Q: What does r2SCAN give for CaCoN (space group #131)?
A: The lead of the best altermagnetic order over the best other is -334.3 meV per magnetic atom.

Task: estimate the r2SCAN result for Mn6N (space group #12).
Answer: lead of the best altermagnetic order over the best other -49.3 meV per magnetic atom